Calculated properties

Q: What does HSE06 give for BeLi₂S₂ (P-4m2)?
A: The calculated energy band gap is 3.7 eV.

Q: What does HSE06+D3 give for AlScAs₂ (I-42d)?
A: The formation enthalpy is -0.7 eV/atom.

Q: What does DD-r2SCANH with spin-orbit coupling give for AgLi₅O₃ (C2/m)?
A: The lowest direct band-to-band transition energy minus band gap in DD-r2SCANH is 0.06 eV.

Task: estimate the HSE06 result for ordered Li₂Hg₀.₂₅Cd₀.₇₅Cl₄ (Pmmm).
Answer: calculated energy band gap 4.3 eV